Simulation summary

Task: estimate the DFT-r2SCAN result for BeCu2SiO4 in Pc.
Answer: D_calc 4.91 g/cm3, signed distance to the hull of all other phases (positive above) 155 meV per atom and cohesion energy 5.35 eV atom⁻¹

Task: estimate the DFT-r2SCAN result for Y4Al2O9 in P21/c (temperature: 300).
Answer: proportion of heat-carrying phonon scattering due to four-phonon interactions in an r2SCAN BTE calculation at 300 K 12.9 % and Λ at κ_cum/κ_L = 0.5 (r2SCAN phonon BTE, 300 K) 36.1 nm

Q: What does r2SCAN+rVV10 give for CaSi2Se2 (10-11) in P-3m1?
A: The surface energy per unit area is 0.81 J m-2.

Task: estimate the DFT-r2SCAN result for the Ti-Cu compound TiCu3 in P4/nmm.
Answer: enthalpy of formation -0.03 eV atom⁻¹

Task: estimate the DFT-r2SCAN result for SnSrTeO6 (0001) in P312.
Answer: valence band maximum below the vacuum level 4.90 eV

Task: estimate the HSE06, on the structure from r2SCAN+U result for β-chromium(III) oxyhydroxide in Pmn21.
Answer: optical permittivity ε_opt 4.49

Task: estimate the Boltzmann transport at a constant relaxation time (r2SCAN's bands fitted to HSE06's, with spin-orbit coupling) result for the bismuth rhodium telluride BiRhTe in P213 (temperature: 600, bands: hse06, doping: 19).
Answer: n-type Seebeck coefficient S (10¹⁹ cm⁻³, 600 K, CRTA) -40 μV/K, electron inertial (conductivity) effective mass at 600 K for n = 10¹⁹ cm⁻³ 0.90 m_e, N_v*K* (n-type, 10¹⁹ cm⁻³, 600 K) 2.8, n-type PF_max (600 K, τ = 10 fs) 48.2 μW/(cm K²), n-type PF_max (best axis, 600 K, τ = 10 fs) 48.2 μW/(cm K²) and n-type PF_best/PF_worst at 600 K and the optimal doping for the best axis 1.0

Task: estimate the DFT-PBEsol result for the rhodium copper silicide RhCuSi in Pnma.
Answer: D_calc 8.23 g/cm3, signed distance to the hull of all other phases (positive above) 110 meV per atom and electronic DOS g(E_F) 0.21 per eV per atom

Task: estimate the DFT-r2SCAN result for the (2 1 -1) surface plane of hafnium zirconium titanium oxide HfZr2TiO8 in P-1.
Answer: surface energy per unit area 1.17 J m-2

Q: What does DFT-r2SCAN give for Tc6IrSi in P-6m2?
A: The net spin moment is 0.00 μB per atom.

Q: What does linear response in r2SCAN give for the Li-La-Mg compound LiLaMg2 in Cmcm?
A: The λ_ep (r2SCAN) is 0.47.

Task: estimate the DFT-r2SCAN result for CaNd3Sc4Te8 in R-3m.
Answer: shear modulus G 28 GPa and Young's modulus of elasticity 73 GPa